PBE predicts that cubic LaPt [Fm-3m] has a magnetic moment per atom of 0.00 μB per atom.
r2SCAN+rVV10 predicts that rhombohedral aluminum trifluoride(10-14) surface has a surface energy γ of 1.34 J/m2.
Our DFT code (PBE) gives Zr on nitride planes Al·Al·Al·Al·Al·Al·Ga·Ga·Ga on GaN at −2% strain, In in channel plane 2 (remark: planes in order from the GaN) a sheet carrier density of 8.98 10¹²/cm², a ⟨Φ_B⟩ of 1.77 eV, a buckling height of the least buckled nitride plane of 0.61 Å, a 2DEG depth of 3.86 Å and a subband splitting ΔE of 0.978 eV.
r²SCAN gives monoclinic RbBa3(N3)Te3 [P2/m] an optical dielectric constant calculated with r2SCAN of 4.37.
r²SCAN gives tetragonal Nd3Sc4Mg13 [P4mm] (remark: 4f moments left out; the magnetic order is undecided) a largest atom-resolved magnetic moment of 0.36 μ_B, a net magnetization of 0.06 T, a magnitude of the spin polarisation of the Fermi-level density of states of 19 % and an energy of the lowest non-ferromagnetic order relative to the ferromagnetic state of 1 meV per magnetic atom.
r²SCAN gives tetragonal PrCo2Ga7 [I4/mmm] a mass per unit volume of 7.24 g cm⁻³, an energy relative to the most stable decomposition products of 110 meV per atom and an electronic DOS g(E_F) of 0.59 per eV per atom.
PBEsol predicts that HfN/AlN (14 ML)/GaN at −2.4% strain with In in channel layer 4 (remark: planes in order from the GaN) has a sheet carrier density of 40.3 10¹²/cm², a ⟨Φ_B⟩ of 1.42 eV, a buckling height of the least buckled nitride plane of 0.59 Å, a 2DEG depth of 7.71 Å and a subband splitting ΔE of 1.11 eV.
r2SCAN+rVV10 predicts that monoclinic potassium tetrahydridozincate [P21/m] has a magnetic moment per atom of 0.00 μB per atom.
r²SCAN predicts that orthorhombic LiNb2Se4(100) surface [Pnnm] (same orientation, cut at a different position) has a surface energy γ of 0.39 J/m2.
band alignment in G0W0 (on r2SCAN's bands) predicts that trigonal Cd2SnF6(11-20) surface [P-31m] has an E_vac − E_VBM at the G0W0 level of 7.31 eV and an EA (G0W0, most stable surface) of 2.64 eV.
r²SCAN predicts that HfO2: polar orthorhombic HfO2 with 1 Al and 3 H added, and 1 Hf removed, structure be2026 has an E_rel (start = 0) of -1.14 eV.
r2SCAN+rVV10 gives LiCu2I3 [P3m1] a mass per unit volume of 5.07 g cm⁻³, an energy relative to the most stable decomposition products of 32 meV per atom and an energy of cohesion of 2.93 eV/atom.
Experiment gives TiO2 (P42/mnm) a density of 4.3 g/cm³ (rutile) and a cohesive energy of 6.6 eV per atom (rutile). r²SCAN predicts that rutile titanium(IV) oxide has a mass per unit volume of 4.25 g cm⁻³, an energy relative to the most stable decomposition products of 14 meV per atom and an energy of cohesion of 6.76 eV/atom.
HSE06 gives spinel Y2MgSe4 a calculated E_g (direct) of 2.18 eV.
r²SCAN predicts that hexagonal SmPdTl [P-62m] has a heat of formation of -0.73 eV/atom.
the Bethe-Salpeter equation (on r2SCAN's bands) gives orthorhombic Li4TeCl2 [Fddd] (gap: HSE06) an E_b^BSE (lowest singlet exciton) of 0.444 eV, an energy offset ΔE of the lowest optically bright exciton from the lowest singlet state of 0.000 meV, a total oscillator strength of the first bright excitonic transition of 0.67 per nm³ and an oscillator strength of the first bright exciton along its strongest polarization direction of 2.0 per nm³.
PBE gives tetragonal Th5GeS4 [I4/mmm] a mass per unit volume of 9.28 g cm⁻³, an energy of cohesion of 6.37 eV/atom and an electronic DOS g(E_F) of 0.71 per eV per atom.
r²SCAN predicts that MgRhSb [Pnma] has a magnetic moment per atom of 0.00 μB per atom.
HSE06 gives tetragonal BaLa2Se4 [I-42d] a calculated band-gap energy of 2.60 eV.
HSE06+D3 predicts that sulvanite-type copper niobium sulfide has a calculated band-gap energy of 2.64 eV.
Measurements on CdGa2S4 (I-4) find a band gap of 3.44 eV (single crystal, photoelectric measurements). HSE06+D3 gives tetragonal cadmium gallium sulfide [P-42m] a calculated band-gap energy of 3.00 eV.
RPBE gives cubic Mg4Rh4Ir3P6(111) surface [Pm-3n] a ΔE_C (RPBE) of 3.22 eV, a DFT-RPBE CH3 adsorption energy of 0.75 eV and a ΔE(*C) − ΔE(*CH3) (GGA-RPBE) of 2.46 eV.
Our DFT code (PBEsol) gives Si: the Si(001) surface with 3 N and 2 H added, structure c9813e an E_rel (start = 0) of -0.45 eV.
VASP (PBEsol with hybrid band edges) gives AlSb with 30% GaSb, doped with 10^19.9 cm⁻³ Ge, grown at 575 °C with anion share 0 and 10^−3 bar of hydrogen, annealed at 350 °C a common logarithm of the number of holes per cubic centimeter of 19.38, an acceptor binding energy of 0.0248 eV, a base-10 logarithm of the compensating charge per cubic centimeter of 19.44 and a solute supersaturation Δμ of 0.0583 eV.
VASP (PBEsol) gives InAs containing 10^20.18 Be atoms/cm³, grown at 900 °C and anion richness 0.6 (0 = anion-poor, 1 = anion-rich) (remark: in holes, at the solubility limit) a log₁₀(doping limit/cm⁻³) of 20.22.
r²SCAN predicts that tetragonal Tm2BC2 [I4/mmm] has a volume per atom of 13.6 A^3/atom.
r²SCAN gives rhombohedral Sr2CuO2Br [R-3m] a B_0 of 53 GPa.
PBE predicts that cubic CeTc2 [Fd-3m] has a mass per unit volume of 9.95 g cm⁻³, an energy relative to the most stable decomposition products of 63 meV per atom, an energy of cohesion of 6.10 eV/atom and an electronic DOS g(E_F) of 2.53 per eV per atom.
r2SCAN+rVV10 gives cubic WTc6Pt(111) surface [Fm-3m] a surface energy γ of 2.66 J/m2.
r²SCAN predicts that tetragonal CaHfZrPd2 [I4mm] has a volume per atom of 20.7 A^3/atom.
r2SCAN+rVV10 gives Na3LiSi2O6 [P21] a mass per unit volume of 2.65 g cm⁻³, an energy relative to the most stable decomposition products of 15 meV per atom and an energy of cohesion of 5.26 eV/atom.
PBE predicts that cubic LaPd [Fm-3m] has a magnetic moment per atom of 0.00 μB per atom.